Simulation summary

| Formula | Symmetry | System | Theory | Resistivity ρ at 300 K [uOhm cm] |
|---|---|---|---|---|
| HfCd | P4/nmm | - | DFT-r2SCAN | 17 |
| Nb3Rh | Pm-3n | - | DFT-PBEsol | 50 |
| orthorhombic Hf<sub>4</sub>BN | Cmmm, orthorhombic | - | DFT-r2SCAN | 38 |
| orthorhombic Zr<sub>2</sub>NbIr | Ama2, orthorhombic | in the unit cell of Ta<sub>2</sub>NbIr | DFT-PBEsol | 37 |
| cubic MgNiCuSn | F-43m, cubic | - | DFT-PBEsol | 10 |
| LaNiAl2 | Cmcm | - | DFT-r2SCAN | 29 |
| TaMoAs2 | Imm2 | - | DFT-r2SCAN | 26 |
| tetragonal BaRhSnGe<sub>2</sub> | I4mm, tetragonal | - | DFT-PBEsol | 23 |